First-principles data

FeSbO4 [P-421m] by r2SCAN+U → magnetic moment 0.00 Bohr magnetons per atom
monoclinic vanadyl dichloride [C2/c, No. 15] by r2SCAN+rVV10 → magnetic moment 0.00 Bohr magnetons per atom
monoclinic magnesium dichromate [C2, No. 5] by r²SCAN → magnetic moment 0.00 Bohr magnetons per atom
monoclinic NaGeNbO5 [C2/c, No. 15] by r²SCAN → magnetic moment 0.00 Bohr magnetons per atom
monoclinic Nd3CNCl2 [Cm, No. 8] by r2SCAN+rVV10 (remark: 4f moments left out) → magnetic moment 0.00 Bohr magnetons per atom
monoclinic Fe2O2(CO3) [Cc, No. 9] by GGA-PBE → magnetic moment 0.00 Bohr magnetons per atom
hexagonal TiWC2 [P63/mmc, No. 194] by r²SCAN → magnetic moment 0.00 Bohr magnetons per atom
tetragonal GdCr2Ge2 [I4/mmm, No. 139] by r²SCAN → magnetic moment 1.42 Bohr magnetons per atom
orthorhombic KI2 [Cmme, No. 67] by r²SCAN → magnetic moment 0.00 Bohr magnetons per atom
monoclinic Cs3CoS3 [C2/m, No. 12] by r²SCAN → magnetic moment 0.00 Bohr magnetons per atom
monoclinic Ca2Fe2SbO8 [C2, No. 5] by r²SCAN → magnetic moment 0.00 Bohr magnetons per atom
tetragonal Cs2BiF5 [I4mm, No. 107] by r²SCAN → magnetic moment 0.00 Bohr magnetons per atom
monoclinic CrPSe3 [C2/m, No. 12] by r2SCAN+rVV10 → magnetic moment 0.65 Bohr magnetons per atom
rhombohedral AgCoCrS3 [R3m, No. 160] by r²SCAN → magnetic moment 0.00 Bohr magnetons per atom
tetragonal U2Ir5PdB2 [P4/mmm, No. 123] by r2SCAN+rVV10 → magnetic moment 0.43 Bohr magnetons per atom
monoclinic Li7Si2NO10 [Cm, No. 8] by r²SCAN → magnetic moment 0.00 Bohr magnetons per atom
beta-potassium borohydride by GGA-PBE → magnetic moment 0.00 Bohr magnetons per atom
tetragonal Co5Ni3 [P4/mmm, No. 123] by r²SCAN → magnetic moment 1.42 Bohr magnetons per atom
orthorhombic ZrCu2BeAl2 [Cmmm, No. 65] by r²SCAN → magnetic moment 0.00 Bohr magnetons per atom
tetragonal Tl4HfS4 [I-4, No. 82] by GGA-PBE → magnetic moment 0.00 Bohr magnetons per atom
trigonal palladium trifluoride [P-31c, No. 163] by r²SCAN → magnetic moment 0.00 Bohr magnetons per atom [measured: PdF3 (LiSbF6 type, R-3): saturation moment per atom 0.225 μB (4.2 K, magnetization vs 1/H)]
Bi4Co3MnO12 [P4mm] by r²SCAN → magnetic moment 0.00 Bohr magnetons per atom
(PCl3)(POBr3) [P-1] by r2SCAN+D4 → magnetic moment 0.00 Bohr magnetons per atom
orthorhombic CoMnFeO3F [Pnma, No. 62] by r2SCAN+U → magnetic moment 0.29 Bohr magnetons per atom
Cr2VF6 [P21/c] by r²SCAN → magnetic moment 1.22 Bohr magnetons per atom
tetragonal K2MnCrS4 [I-4, No. 82] by GGA-PBE → magnetic moment 0.00 Bohr magnetons per atom
rhombohedral palladium bromide [R-3m, No. 166] by r²SCAN → magnetic moment 0.00 Bohr magnetons per atom
orthorhombic ScMgB [Cmcm, No. 63] by r²SCAN → magnetic moment 0.00 Bohr magnetons per atom
orthorhombic Ni3O4 [Cmmm, No. 65] by r²SCAN → magnetic moment 0.00 Bohr magnetons per atom
cubic Gd6InSn [Fm-3m, No. 225] by GGA-PBE → magnetic moment 5.73 Bohr magnetons per atom
Hf3Cd [Pm-3n] by r²SCAN → magnetic moment 0.00 Bohr magnetons per atom
Ba5PdZn4 [P-1] by r²SCAN → magnetic moment 0.00 Bohr magnetons per atom